When rock-salt MgO with 2 Zr for Mg and 4 Li for Mg in 16 formula units (lowest arrangement found, stress-free, space group C2/m, pseudocubic axes a ≤ b ≤ c) is calculated with PBEsol (remark: the same calculation in PBEsol on the r2SCAN+rVV10 structure missed its lab check), the ε∞ along a is 3.54, the relative permittivity at optical frequencies for E ∥ b is 3.51 and the ε∞ (E ∥ c) is 3.51.
When SrZrO₃ (perovskite, 8 f.u. cell, 1 Ce in place of Zr) (sp. gr. P1̄, zero applied stress, pseudo-cubic basis with c ≥ b ≥ a) is calculated with PBEsol (remark: the same calculation in PBEsol on the r2SCAN+rVV10 structure missed its lab check), the ε∞ along a is 4.73, the relative permittivity at optical frequencies for E ∥ b is 4.77 and the ε∞ (E ∥ c) is 4.77.
We ran LDA on perovskite SrTiO3 with 6 Nd for Sr and 6 Al for Ti in 8 formula units (one quasi-random cell, stress-free, space group Amm2, pseudocubic axes a ≤ b ≤ c) (remark: the same calculation in PBEsol on the r2SCAN+rVV10 structure missed its lab check) and found that its ε∞ along a is 4.89, its relative permittivity at optical frequencies for E ∥ b is 4.88 and its ε∞ (E ∥ c) is 4.88.
When perovskite BaTiO3 with 1 Nb for Ti and 1 N for O in 8 formula units (lowest arrangement found, stress-free, space group Cm, pseudocubic axes a ≤ b ≤ c) is calculated with LDA (remark: the same calculation in PBEsol on the r2SCAN+rVV10 structure missed its lab check), the ε∞ along a is 6.28, the relative permittivity at optical frequencies for E ∥ b is 6.28 and the ε∞ (E ∥ c) is 6.33.
When anatase TiO2 with 4 Sb for Ti and 1 Ti vacancy in 12 formula units (lowest arrangement found, stress-free, space group P1, the ideal anatase cell's axes a ≤ b) is calculated with PBEsol (remark: the same calculation in PBEsol on the r2SCAN+rVV10 structure missed its lab check), the ε∞ along a is 5.25, the relative permittivity at optical frequencies for E ∥ b is 5.26 and the ε∞ (E ∥ c) is 5.11.
We ran LDA on a perovskite SrHfO₃ supercell of 8 formula units with 2 Hf replaced by Er and 1 O removed (lowest-energy configuration found, zero stress, space group Pm, pseudocubic axes with a ≤ b ≤ c) (remark: the same calculation in PBEsol on the r2SCAN+rVV10 structure missed its lab check) and found that its ε∞ along a is 4.38, its relative permittivity at optical frequencies for E ∥ b is 4.34 and its ε∞ (E ∥ c) is 4.33.
When a perovskite BaTiO₃ supercell of 8 formula units with 2 Ba replaced by Na and 1 O removed (lowest-energy configuration found, zero stress, space group Pm, pseudocubic axes with a ≤ b ≤ c) is calculated with PBEsol on r2SCAN+rVV10 geometries (remark: this method missed its lab check), the ε∞ along a is 6.08, the relative permittivity at optical frequencies for E ∥ b is 5.56 and the ε∞ (E ∥ c) is 5.42.
When perovskite KTaO3 ((110) film at -2% biaxial strain, space group Cmmm, pseudocubic axes a ≤ b) is calculated with LDA (remark: the same calculation in PBEsol on the r2SCAN+rVV10 structure missed its lab check), the ε∞ along a is 5.48, the relative permittivity at optical frequencies for E ∥ b is 5.48 and the ε∞ (E ∥ c) is 5.41.